tetragonal BaTiO3, erbium at the titanium position by r2SCAN (remark: the perfect host is probably unstable at 0 K; this charge state isn't settled) → Er–O nearest-neighbour bond length for charge 0 2.15 Å, displacement of Er from the lattice site in charge state 0 0.08 Å
orthorhombic ordered Mg0.5Zn0.5O (Pmc2_1, no. 26), erbium at the zinc position, atomically ordered alloy by DD-RSH-CAM → Er–O nearest-neighbour bond length for charge +1 2.11 Å, displacement of Er from the lattice site in charge state +1 0.10 Å
HfZrO4 (P-1), Er on Zr's site, an ordered alloy by r2SCAN (remark: this charge state isn't settled) → Er–O nearest-neighbour bond length for charge +3 2.13 Å, displacement of Er from the lattice site in charge state +3 0.21 Å